Computed values

When MoTi3Ge4 [R3] is calculated with MACE-MPA-0 (machine-learned potential) (remark: without LO-TO splitting), the highest zone-center phonon is 281 cm-1.
Experiment gives unstrained ZnS (wurtzite 2H, P63mc) a density of 4.09 g/cm³ (X-ray density). Experiment gives unstrained ZnS (wurtzite, P63mc) a = 3.823, c = 6.256 Å. We ran DFT-PBE on wurtzite zinc sulfide (-1.5% uniaxial strain along [1-100]) and found that its lattice constant a is 3.809 Å, its lattice constant c is 6.323 Å, its density is 4.031 g/cm³, its mean distance to the nearest neighbour is 2.347 Å, its shortest distance from Zn to its first shell of neighbours is 2.347 Å and its longest distance from Zn to its first shell of neighbours is 2.360 Å.